DFT results

According to PBE0-D3(BJ)//ωB97X-D3(BJ), the gas-phase dissociative electron attachment e⁻ + GaMe2(SMe) → GaMe(SMe)⁻ + CH3 (remark: not checked against measurements) has a thermochemical threshold at 0 K of 1.56 eV.

At the r2SCAN-D4//ωB97X-D3(BJ) level, the gas-phase dissociative ionization e⁻ + Ta(NtBu)(NMe2)3 → Ta(NtBu)(NMe2)2 + NMe2⁺ + 2 e⁻ (remark: not checked against measurements; a ground state's spin is unsure; the ion is taken intact, though it has a lower isomer) shows a thermochemical threshold at 0 K of 12.36 eV.